Within r2SCAN meta-GGA, the (110) surface of Zr₃GeSi (space group Cmmm) is found to have a surface energy per unit area of 1.94 J m⁻².